diamond cubic Si, Te_Si-O_i pair, charge +1, spin 1/2, about Cs symmetry, nucleus: Si with 3 Si at 2.33 to 2.34 Å and 1 Te at 2.58 Å, 4.44 Å from the atom with the most spin; PBEsol on HSE06 geometries (remark: probably depends on the cell's size; the isotropic part lacks core polarization); isotropic hyperfine interaction with the ²⁹Si nucleus -7.71 MHz; anisotropic HF interaction constant b for ²⁹Si (defined by A∥ = a + 2b) -5.36 MHz
zinc-blende SiGe (space group F-43m), P on Ge's site next to Sb on Si's site, an ordered alloy, charge +1, spin 1/2, about C3v symmetry, nucleus: Si with 4 Ge at 2.40 Å, 10.25 Å from the atom with the most spin, mean of 3 alike; hybrid DFT (HSE06) (remark: the isotropic part lacks core polarization); isotropic hyperfine interaction with the ²⁹Si nucleus -7.62 MHz; anisotropic HF interaction constant b for ²⁹Si (defined by A∥ = a + 2b) -0.66 MHz
alpha-quartz SiO2 (space group P3221), N on O's site next to interstitial Na, charge -1, spin 1/2, about C1 symmetry, nucleus: Si with 4 O at 1.66 to 1.76 Å, with the most spin; DD-PBE0 on HSE06 geometries (remark: this charge is never the stable one; the isotropic part lacks core polarization); isotropic hyperfine interaction with the ²⁹Si nucleus -842 MHz; anisotropic HF interaction constant b for ²⁹Si (defined by A∥ = a + 2b) -39.5 MHz
4H-SiC, silicon-site magnesium complexed with silicon-site vanadium, 4H polytype, charge -2, spin 1/2, on the quasi-cubic site of Si and the quasi-cubic site of Si, about C1 symmetry, nucleus: Si with 4 C at 1.85 to 1.89 Å, 3.1 Å from the atom with the most spin; DD-PBE0 on HSE06 geometries (remark: the isotropic part lacks core polarization); isotropic hyperfine interaction with the ²⁹Si nucleus -27.5 MHz; anisotropic HF interaction constant b for ²⁹Si (defined by A∥ = a + 2b) -1.55 MHz